DFT results

We ran r2SCAN on LuV2Si2C in P4/mmm (remark: the magnetic order is undecided) and found that its largest atomic moment is 0.24 μB, its magnetisation is 0.00 T, its size of the spin polarisation at Fermi level is 0.0 % and its lead of parallel spins over the best other order is -3.8 meV per magnetic atom.